r²SCAN gives an In atom (bonded to 6 O; to 5 O without the defect; 2.73 Å from the defect) at interstitial H (charge -1; as a hydroxyl; nearest metals Ga at 2.6 Å, In at 2.7 Å, In at 2.7 Å, In at 2.9 Å and Zn at 3.0 Å) in low-density non-crystalline InGaZnO<sub>4</sub> (mass density 5.24 g/cm³) (remark: such values missed their lab check, which had only other elements; a learned potential made the glass; metals trap two of the electrons, and in HSE06 such forms are almost never as stable as charge +1; includes a lasting rearrangement of the glass; the sign means little, as η is near 1) a C_Q (e²qQ/h) of ¹¹⁵In of 167 MHz and an EFG asymmetry parameter η of 0.99.